{"formula": "amorphous InGaZnO_x (In/Ga/Zn molar ratio 5/1/6)", "case": "O atom (bonded to 2 In, 1 Ga and 1 Zn; 2.64 Å from the defect) at an O vacancy holding one H (charge -1; as H on metal; the missing O was bonded to 1 In, 1 Ga and 2 Zn; nearest metals Zn at 2.0 Å, In at 2.1 Å, Zn at 2.3 Å, Ga at 2.4 Å and Zn at 2.9 Å)", "xc": "DFT (r2SCAN)", "remark": "such values missed their lab check; a learned potential made the glass; it may ionize in a larger cell; metals trap two of the electrons, and in HSE06 such forms are almost never as stable as charge +1", "¹⁷O C_Q [MHz]": 3.19, "asymmetry parameter of the nuclear quadrupole interaction": 0.85}
{"formula": "a-InGaZnO4 model prepared by cooling at 3 K/ps", "case": "O atom (bonded to 1 Ga and 3 Zn; 3.72 Å from the defect) at interstitial H (charge +1; as a hydroxyl; nearest metals Zn at 2.4 Å, In at 2.6 Å, In at 2.7 Å, In at 2.8 Å and In at 2.8 Å)", "xc": "HSE06 on r2SCAN geometries", "remark": "such values missed their lab check; a learned potential made the glass", "¹⁷O C_Q [MHz]": 3.36}
{"formula": "amorphous InGaZnO_x (In/Ga/Zn molar ratio 1/3/6)", "case": "O atom (bonded to 2 Ga and 1 Zn at 1.83 to 1.94 Å), quenched sample no. 3, free of defects", "xc": "LAK on r2SCAN geometries", "remark": "such values missed their lab check; a learned potential made the glass", "¹⁷O C_Q [MHz]": 5.27}
{"formula": "amorphous InGaZnO_x (In/Ga/Zn molar ratio 1/4/1)", "case": "O atom (neighbours Ga at 1.83 Å (which has 4 O), Ga at 1.89 Å (5 O), Zn at 2.16 Å (4 O); 2.3 Å from the defect) at an O vacancy holding two H (charge 0; as two H on metals; the missing O was bonded to 3 Ga; nearest metals Ga at 1.8 Å, Ga at 2.0 Å, Ga at 2.4 Å, Ga at 2.8 Å and Zn at 3.2 Å)", "xc": "HSE06 on r2SCAN geometries", "remark": "such values missed their lab check; a learned potential made the glass", "¹⁷O C_Q [MHz]": 4.99, "asymmetry parameter of the nuclear quadrupole interaction": 0.23}
{"formula": "In2O3 with an amorphous structure", "case": "O atom (bonded to 4 In; 3.60 Å from the defect) at interstitial H (charge +1; as a hydroxyl; nearest metals In at 2.5 Å, In at 2.5 Å, In at 2.7 Å, In at 2.8 Å and In at 2.9 Å)", "xc": "LAK on r2SCAN geometries", "remark": "such values missed their lab check; a learned potential made the glass", "¹⁷O C_Q [MHz]": 1.81}
{"formula": "amorphous InGaZnO_x (In/Ga/Zn molar ratio 1/1/2)", "case": "O atom (bonded to 2 Ga and 1 Zn; 3.17 Å from the defect) at an O vacancy holding one H (charge -1; as H on metal; the missing O was bonded to 1 In and 2 Zn; nearest metals Zn at 1.9 Å, Zn at 2.3 Å, Zn at 2.9 Å, In at 2.9 Å and Zn at 3.3 Å)", "xc": "LAK on r2SCAN geometries", "remark": "such values missed their lab check; a learned potential made the glass; it may ionize in a larger cell; metals trap two of the electrons, and in HSE06 such forms are almost never as stable as charge +1; includes a lasting rearrangement of the glass", "¹⁷O C_Q [MHz]": 4.01}
{"formula": "a-InGaO (In:Ga = 1:1)", "case": "O atom (bonded to 1 In and 2 Ga; 3.80 Å from the defect) at interstitial H (charge -1; as H on metal; nearest metals Ga at 1.6 Å, Ga at 2.5 Å, Ga at 2.5 Å, In at 2.9 Å and Ga at 3.2 Å)", "xc": "LAK on r2SCAN geometries", "remark": "such values missed their lab check; a learned potential made the glass; usually not the lowest form at this charge", "¹⁷O C_Q [MHz]": 4.90}
{"formula": "amorphous InGaZnO_x (In/Ga/Zn molar ratio 1/3/2)", "case": "O atom (bonded to 1 In and 2 Ga; to 2 In and 2 Ga without the defect; 2.89 Å from the defect) at an O vacancy (charge +2; the missing O was bonded to 2 In, 1 Ga and 1 Zn; nearest metals In at 2.1 Å, Ga at 2.2 Å, Zn at 2.5 Å, Zn at 3.6 Å and In at 3.6 Å)", "xc": "DFT (r2SCAN)", "remark": "such values missed their lab check; a learned potential made the glass", "¹⁷O C_Q [MHz]": 6.66, "asymmetry parameter of the nuclear quadrupole interaction": 0.36}
{"formula": "a-InGaO (In:Ga = 1:2)", "case": "O atom (bonded to 1 In and 3 Ga; 2.71 Å from the defect) at an O vacancy holding one H (charge +1; as H on metal; the missing O was bonded to 1 In and 3 Ga; nearest metals Ga at 2.1 Å, Ga at 2.1 Å, In at 2.2 Å, Ga at 2.4 Å and Ga at 3.2 Å)", "xc": "DFT (r2SCAN)", "remark": "such values missed their lab check; a learned potential made the glass; the sign means little, as η is near 1", "¹⁷O C_Q [MHz]": 1.95, "asymmetry parameter of the nuclear quadrupole interaction": 0.98}
{"formula": "a-InZnO (In:Zn = 1:3)", "case": "O atom (bonded to 2 In and 2 Zn; 3.05 Å from the defect) (the lower in coupling of 2 such) at an O vacancy holding one H (charge +1; as H on metal; the missing O was bonded to 1 In and 3 Zn; nearest metals Zn at 2.0 Å, Zn at 2.0 Å, In at 2.4 Å, Zn at 2.4 Å and Zn at 3.2 Å)", "xc": "HSE06 on r2SCAN geometries", "remark": "such values missed their lab check; a learned potential made the glass", "¹⁷O C_Q [MHz]": -0.82}
{"formula": "amorphous InGaZnO_x (In/Ga/Zn molar ratio 2/2/1)", "case": "O atom (bonded to 2 Ga and 1 Zn at 1.83 to 1.93 Å), quenched sample no. 2, free of defects", "xc": "DFT (r2SCAN)", "remark": "such values missed their lab check; a learned potential made the glass", "¹⁷O C_Q [MHz]": 5.25, "asymmetry parameter of the nuclear quadrupole interaction": 0.31}
{"formula": "amorphous In-Zn oxide (In:Zn = 1:1)", "case": "O atom (bonded to 3 In and 1 Zn; to 2 In and 2 Zn without the defect; 3.47 Å from the defect) at an O vacancy (charge 0; the missing O was bonded to 2 In and 1 Zn; nearest metals In at 1.7 Å, Zn at 2.0 Å, In at 2.2 Å, In at 3.1 Å and Zn at 3.8 Å)", "xc": "HSE06 on r2SCAN geometries", "remark": "such values missed their lab check; a learned potential made the glass", "¹⁷O C_Q [MHz]": -2.11}
{"formula": "amorphous InGaZnO_x (In/Ga/Zn molar ratio 1/1/4)", "case": "O atom (bonded to 4 Zn at 1.96 to 2.07 Å), quenched sample no. 4, free of defects", "xc": "HSE06 on r2SCAN geometries", "remark": "such values missed their lab check; a learned potential made the glass", "¹⁷O C_Q [MHz]": 1.66}
{"formula": "amorphous In-Ga-Zn oxide (In:Ga:Zn = 4:1:1)", "case": "O atom (bonded to 2 In and 1 Ga at 1.83 to 2.18 Å), defect-free, quenched sample 3", "xc": "r2SCAN with semicore states", "remark": "such values missed their lab check; a learned potential made the glass", "¹⁷O C_Q [MHz]": 4.64}
{"formula": "amorphous InGaZnO_x (In/Ga/Zn molar ratio 4/2/3)", "case": "O atom (neighbours Zn at 1.99 Å (which has 5 O), In at 2.01 Å (4 O), In at 2.07 Å (5 O); 2.66 Å from the defect) at an O vacancy holding one H (charge +1; as H on metal; the missing O was bonded to 2 In and 1 Ga; nearest metals Ga at 1.6 Å, In at 2.1 Å, In at 2.9 Å, In at 3.1 Å and Ga at 3.2 Å)", "xc": "DFT (r2SCAN)", "remark": "such values missed their lab check; a learned potential made the glass; the sign means little, as η is near 1", "¹⁷O C_Q [MHz]": 5.54, "asymmetry parameter of the nuclear quadrupole interaction": 0.88}
{"formula": "amorphous InGaZnO_x (In/Ga/Zn molar ratio 3/2/1)", "case": "O atom (bonded to 2 Ga; 3.78 Å from the defect) at an O vacancy (charge 0; the missing O was bonded to 2 In, 1 Ga and 1 Zn; nearest metals Zn at 1.7 Å, Ga at 1.7 Å, In at 2.6 Å, In at 3.0 Å and In at 3.7 Å)", "xc": "DFT (r2SCAN)", "remark": "such values missed their lab check; a learned potential made the glass", "¹⁷O C_Q [MHz]": 5.09, "asymmetry parameter of the nuclear quadrupole interaction": 0.17}